Calculated properties

formula  case  theory  remark  log10 of the prefactor in s⁻¹ (including the zero-point term, 900 °C)
phosphosilicate glass (PSG) with P:Si = 1:8 (Si32P4O74 model)  reaction Si-O + H2 → Si-H + H-O of one molecule with one Si-O bond, single typical site: bond length 1.62 Å, Si under attack with 4 O neighbors, departing O with 2 Si neighbors and a bond angle of 148°  transition-state theory on r2SCAN+rVV10  not checked against measurements; the glass is a bond-switching model; no tunnelling or back reaction  11.4